Simulation summary

tetragonal MnNiP (P4/nmm, No. 129) by PET-OMat-S (machine-learned potential) (remark: without LO-TO splitting) -> highest phonon wavenumber at q = 0 (without LO–TO splitting) 415 1/cm
tetragonal LaRhNiP2 (P4/nmm, No. 129) by PET-OMat-S (machine-learned potential) (remark: without LO-TO splitting) -> highest phonon wavenumber at q = 0 (without LO–TO splitting) 347 1/cm
tetragonal CuIn4 (P4/nbm, No. 125) by PBEsol (remark: without LO-TO splitting) -> highest phonon wavenumber at q = 0 (without LO–TO splitting) 161 1/cm
Ag4CuAl3 (P2/m) by MACE-MPA-0 (machine-learned potential) (remark: without LO-TO splitting) -> highest phonon wavenumber at q = 0 (without LO–TO splitting) 254 1/cm